Crystal & Symmetry & Functional & Remark & Formation energy [eV per atom] \\
\hline
brizziite (NaSbO₃) & - & DFT (r2SCAN) & - & -1.9 \\
Mn₂ZnAl & P4/mmm & PET-OMat-S (machine-learned potential) & - & -0.1 \\
Ti₂TaPd₃Si₃ & Amm2 & LAK & doubtful: it includes the strain energy of another functional's geometry & -0.6 \\
ordered Sc₀.₄In₀.₂Ga₀.₄N & Imm2 & SevenNet-0 (machine-learned potential) & - & -0.7 \\